Calculated properties

HfIrZnAl (space group F-43m) was studied in r²SCAN, where its mean Hf Bader volume equals 12.8 Å^3, its mean Ir Bader volume equals 27.9 Å^3, its mean Zn Bader volume equals 14.4 Å^3 and its mean Al Bader volume equals 7.6 Å^3.

Pd8Au2Te (space group Immm, #71) was studied in r²SCAN, where its mean Pd Bader volume equals 16.3 Å^3, its mean Au Bader volume equals 18.0 Å^3 and its mean Te Bader volume equals 18.1 Å^3.

ScPdZn (space group P-62m, #189) was studied in r²SCAN, where its mean Sc Bader volume equals 11.3 Å^3, its mean Pd Bader volume equals 23.3 Å^3 and its mean Zn Bader volume equals 16.8 Å^3.

Ca4AgIn3 (space group P4/mmm, #123) was studied in r²SCAN, where its mean Ca Bader volume equals 15.5 Å^3, its mean Ag Bader volume equals 36.4 Å^3 and its mean In Bader volume equals 40.5 Å^3.

Within r2SCAN+rVV10, SrAg2SnSe2S2 (space group C2, #5) is found to have a mean Ag Bader volume of 21.4 Å^3, a mean Sr Bader volume of 20.2 Å^3, a mean Sn Bader volume of 18.1 Å^3, a mean Se Bader volume of 31.2 Å^3 and a mean S Bader volume of 28.0 Å^3.

Within r2SCAN+U, Cu2AsO4 (space group P-1, #2) is found to have a mean Cu Bader volume of 12.9 Å^3, a mean As Bader volume of 7.5 Å^3 and a mean O Bader volume of 13.7 Å^3.

CaCuCrS3 (space group P21/m, #11) was studied in r²SCAN, where its mean Ca Bader volume equals 13.3 Å^3, its mean Cu Bader volume equals 11.6 Å^3, its mean Cr Bader volume equals 9.8 Å^3 and its mean S Bader volume equals 24.3 Å^3.

Cs3AgSe2 (space group R-3c, #167) was studied in r2SCAN+rVV10, where its mean Cs Bader volume equals 42.5 Å^3, its mean Ag Bader volume equals 33.9 Å^3 and its mean Se Bader volume equals 45.6 Å^3.

BiBS3O12 (space group C2/c) was studied in r²SCAN, where its mean Bi Bader volume equals 16.5 Å^3, its mean B Bader volume equals 1.1 Å^3, its mean S Bader volume equals 3.4 Å^3 and its mean O Bader volume equals 15.0 Å^3.

Within r²SCAN, FeNi12Sn3 (space group P4/mmm, #123) is found to have a mean Fe Bader volume of 10.2 Å^3, a mean Ni Bader volume of 11.6 Å^3 and a mean Sn Bader volume of 14.7 Å^3.

Na3Ba2YbBiSb2 (space group Amm2, #38) was studied in r2SCAN+rVV10, where its mean Na Bader volume equals 10.6 Å^3, its mean Ba Bader volume equals 31.6 Å^3, its mean Yb Bader volume equals 22.7 Å^3, its mean Bi Bader volume equals 64.3 Å^3 and its mean Sb Bader volume equals 56.3 Å^3.

Within r2SCAN+rVV10, KCaAt3 (space group Cmcm, #63) is found to have a mean K Bader volume of 23.2 Å^3, a mean Ca Bader volume of 15.2 Å^3 and a mean At Bader volume of 58.1 Å^3.

Within r2SCAN+rVV10, Ba2CeAg2Se5 (space group C2/m, #12) is found to have a mean Ag Bader volume of 21.3 Å^3, a mean Ba Bader volume of 27.4 Å^3, a mean Ce Bader volume of 19.7 Å^3 and a mean Se Bader volume of 32.7 Å^3.

Cr2SiO4 (chromous orthosilicate) (space group Fddd, #70) was studied in r2SCAN+U, where its mean Cr Bader volume equals 10.8 Å^3, its mean Si Bader volume equals 2.8 Å^3 and its mean O Bader volume equals 13.1 Å^3.

Mo4Al3 (space group I4/mmm, #139) was studied in r²SCAN, where its mean Mo Bader volume equals 18.5 Å^3 and its mean Al Bader volume equals 11.0 Å^3.

Within r²SCAN, Cu3ZnSi (space group R-3m) is found to have a mean Cu Bader volume of 12.3 Å^3, a mean Zn Bader volume of 13.8 Å^3 and a mean Si Bader volume of 15.7 Å^3.